Calculated properties

## tetragonal Ni4ZnAl3 (space group P4/mmm, #123), (110) facet, 10.1-Å-thick slab
SG4 results
work function: 4.7 eV